polar orthorhombic hafnium(IV) oxide [Pca21, orthorhombic], Ti–O defect pair (Ti_{Hf}–O_{i}), ground-state structure at each charge state q by DFT (r2SCAN) (remark: not checked against measurements) → lowest principal value of the elastic dipole (positive if it expands the crystal) (charge 0) 0.7 eV, middle principal value of the elastic dipole (positive if it expands the crystal) (charge 0) 5.8 eV, highest principal value of the elastic dipole (positive if it expands the crystal) (charge 0) 9.7 eV
wurtzite GaN [P63mc], Fe on Ga's site next to a vacancy of Ga, in the lowest form on its migration path by hybrid DFT (HSE06) (remark: a rival form or path lies close; the supercell may bias an open shell's anisotropy; not checked against measurements) → lowest principal value of the elastic dipole (positive if it expands the crystal) (charge -3, Fermi level at the valence band top) 5.9 eV, middle principal value of the elastic dipole (positive if it expands the crystal) (charge -3, Fermi level at the valence band top) 6.6 eV, highest principal value of the elastic dipole (positive if it expands the crystal) (charge -3, Fermi level at the valence band top) 9.8 eV
aluminium nitride, W dopant on an Al site, ground-state structure at each charge state q by DD-r2SCAN (remark: not checked against measurements) → lowest principal value of the elastic dipole (positive if it expands the crystal) (charge +2, Fermi level at the valence band top) 1.9 eV, middle principal value of the elastic dipole (positive if it expands the crystal) (charge +2, Fermi level at the valence band top) 4.5 eV, highest principal value of the elastic dipole (positive if it expands the crystal) (charge +2, Fermi level at the valence band top) 14.7 eV
indium gallium zinc oxide [P2/m, monoclinic], Li–Sn defect pair (Li_{Zn}–Sn_{In}), ordered-cation model, ground-state structure for each q by DD-r2SCAN (remark: the pair may not be bound; the supercell may bias an open shell's anisotropy; not checked against measurements) → lowest principal value of the elastic dipole (positive if it expands the crystal) (charge +1, Fermi level at the valence band top) -3.4 eV, middle principal value of the elastic dipole (positive if it expands the crystal) (charge +1, Fermi level at the valence band top) -2.7 eV, highest principal value of the elastic dipole (positive if it expands the crystal) (charge +1, Fermi level at the valence band top) 1.7 eV
ordered Hf0.5Zr0.5O2 [Pc, monoclinic], W–vacancy defect pair (W_{Hf}–V_{Hf}), atomically ordered alloy, global-minimum geometry for each charge state q by hybrid DFT (HSE06) (remark: not checked against measurements) → lowest principal value of the elastic dipole (positive if it expands the crystal) (charge -2, Fermi level at the valence band top) 0.9 eV, middle principal value of the elastic dipole (positive if it expands the crystal) (charge -2, Fermi level at the valence band top) 7.3 eV, highest principal value of the elastic dipole (positive if it expands the crystal) (charge -2, Fermi level at the valence band top) 8.7 eV
monoclinic zirconium(IV) oxide, Cr dopant on a Zr site, ground-state structure at each charge state q by DD-r2SCAN (remark: the supercell may bias an open shell's anisotropy; not checked against measurements) → lowest principal value of the elastic dipole (positive if it expands the crystal) (charge -1, Fermi level at the valence band top) -11.0 eV, middle principal value of the elastic dipole (positive if it expands the crystal) (charge -1, Fermi level at the valence band top) -2.9 eV, highest principal value of the elastic dipole (positive if it expands the crystal) (charge -1, Fermi level at the valence band top) 1.2 eV
rhombohedral lanthanum aluminium oxide [R-3c, rhombohedral], Ge dopant on an Al site, ground-state structure at each charge state q by DD-r2SCAN (remark: rough, as the host's stress is far from linear; not checked against measurements) → lowest principal value of the elastic dipole (positive if it expands the crystal) (charge +1, Fermi level at the valence band top) 1.6 eV, middle principal value of the elastic dipole (positive if it expands the crystal) (charge +1, Fermi level at the valence band top) 1.9 eV, highest principal value of the elastic dipole (positive if it expands the crystal) (charge +1, Fermi level at the valence band top) 1.9 eV
4H-carborundum, Ti in an interstitial position, in the lowest-lying minimum on its diffusion path by hybrid DFT (HSE06) (remark: the supercell may bias an open shell's anisotropy; not checked against measurements) → lowest principal value of the elastic dipole (positive if it expands the crystal) (charge +2, Fermi level at the valence band top) 8.2 eV, middle principal value of the elastic dipole (positive if it expands the crystal) (charge +2, Fermi level at the valence band top) 22.6 eV, highest principal value of the elastic dipole (positive if it expands the crystal) (charge +2, Fermi level at the valence band top) 22.6 eV
low quartz (silicon(IV) oxide), Sb dopant on a Si site, ground-state structure at each charge state q by DD-r2SCAN (remark: not checked against measurements) → lowest principal value of the elastic dipole (positive if it expands the crystal) (charge +1, Fermi level at the valence band top) -2.0 eV, middle principal value of the elastic dipole (positive if it expands the crystal) (charge +1, Fermi level at the valence band top) 1.5 eV, highest principal value of the elastic dipole (positive if it expands the crystal) (charge +1, Fermi level at the valence band top) 2.5 eV
diamond cubic Si [Fd-3m], vanadium (V, which isn't a vacancy) on Si's site, in its lowest form at each charge by DFT (r2SCAN) (remark: the spin is unsure) → lowest principal value of the elastic dipole (positive if it expands the crystal) (charge 0) 2.3 eV, middle principal value of the elastic dipole (positive if it expands the crystal) (charge 0) 2.3 eV, highest principal value of the elastic dipole (positive if it expands the crystal) (charge 0) 5.0 eV
cubic diamond (carbon), substitutional Cd impurity, ground-state structure at each charge state q by hybrid DFT (HSE06) → lowest principal value of the elastic dipole (positive if it expands the crystal) (charge 0) 39.4 eV, middle principal value of the elastic dipole (positive if it expands the crystal) (charge 0) 39.4 eV, highest principal value of the elastic dipole (positive if it expands the crystal) (charge 0) 52.6 eV
gallium monophosphide, Ga vacancy, ground-state structure at each charge state q by DFT (r2SCAN) (remark: not checked against measurements) → lowest principal value of the elastic dipole (positive if it expands the crystal) (charge -2, Fermi level at the valence band top) -10.4 eV, middle principal value of the elastic dipole (positive if it expands the crystal) (charge -2, Fermi level at the valence band top) -3.8 eV, highest principal value of the elastic dipole (positive if it expands the crystal) (charge -2, Fermi level at the valence band top) -3.8 eV
aluminium arsenide, vacancy–vacancy defect pair (V_{Al}–V_{As}), ground-state structure at each charge state q by DFT (r2SCAN) (remark: not checked against measurements) → lowest principal value of the elastic dipole (positive if it expands the crystal) (charge 0) -3.1 eV, middle principal value of the elastic dipole (positive if it expands the crystal) (charge 0) 1.7 eV, highest principal value of the elastic dipole (positive if it expands the crystal) (charge 0) 1.7 eV
corundum (aluminum(III) oxide), C dopant on an Al site, ground-state structure at each charge state q by DD-r2SCAN (remark: the supercell may bias an open shell's anisotropy; not checked against measurements) → lowest principal value of the elastic dipole (positive if it expands the crystal) (charge 0) -5.9 eV, middle principal value of the elastic dipole (positive if it expands the crystal) (charge 0) -5.9 eV, highest principal value of the elastic dipole (positive if it expands the crystal) (charge 0) 9.0 eV
hafnon (hafnium(IV) silicate), vacancy–vacancy defect pair (V_{O}–V_{O}), ground-state structure at each charge state q by DD-r2SCAN (remark: the supercell may bias an open shell's anisotropy; not checked against measurements) → lowest principal value of the elastic dipole (positive if it expands the crystal) (charge +1, Fermi level at the valence band top) -10.7 eV, middle principal value of the elastic dipole (positive if it expands the crystal) (charge +1, Fermi level at the valence band top) -5.8 eV, highest principal value of the elastic dipole (positive if it expands the crystal) (charge +1, Fermi level at the valence band top) 0.2 eV
β-trisilicon tetranitride [P63/m, hexagonal], Mg–O defect pair (Mg_{Si}–O_{N}), ground-state structure at each charge state q by DD-r2SCAN (remark: the supercell may bias an open shell's anisotropy; not checked against measurements) → lowest principal value of the elastic dipole (positive if it expands the crystal) (charge 0) 10.9 eV, middle principal value of the elastic dipole (positive if it expands the crystal) (charge 0) 12.6 eV, highest principal value of the elastic dipole (positive if it expands the crystal) (charge 0) 15.2 eV